Simulation summary

hexagonal BN, nitrogen–boron divacancy, at the measured lattice, charge -1, spin 1/2, about C2v symmetry, nucleus: B with 3 N at 1.44 to 1.47 Å, 3.81 Å from the atom with the most spin, mean of 2 alike by DD-PBE0 on HSE06 geometries → isotropic ¹¹B hyperfine coupling a 5.76 MHz, axial ¹¹B hyperfine coupling b (A∥ = a + 2b) 0.72 MHz, quadrupole coupling eQVzz/h of ¹¹B 3.68 MHz, net spin on the atom (in its Voronoi cell) 0.004 electrons
amorphous In-Ga-Zn oxide (In:Ga:Zn = 4:1:1), O atom (neighbours Ga at 1.91 Å (which has 5 O), Ga at 2.05 Å (4 O), In at 2.10 Å (5 O), In at 2.24 Å (6 O); 2.73 Å from the defect) at an O vacancy holding one H (charge 0; as H on metal; the missing O was bonded to 3 In and 1 Zn; nearest metals In at 1.9 Å, Ga at 1.9 Å, In at 2.5 Å, In at 3.0 Å and Zn at 3.0 Å) by HSE06 on r2SCAN geometries (remark: not checked against measurements; a learned potential made the glass; the structure isn't a minimum in HSE06; it may ionize in a larger cell; this form is never the stable one in HSE06) → isotropic ¹⁷O hyperfine coupling -29.8 MHz, principal ¹⁷O hyperfine value (smallest in size) -22.7 MHz, principal ¹⁷O hyperfine value (middle in size) -22.8 MHz, principal ¹⁷O hyperfine value (largest in size) -44.0 MHz